DFT results

crystal  space group  system  functional  enthalpy relative to the R3̄m phase [meV/atom]
Se2 Ti1  P6₃mc, No. 186  under 4 GPa  RPA@r2SCAN  -66.54